At the r²SCAN level, Cs2RaAm2O7 (space group I4/mmm, #139) shows an average Cs Bader charge of 0.85 e, an average Ra Bader charge of 1.62 e, an average Am Bader charge of 2.40 e and an average O Bader charge of -1.16 e.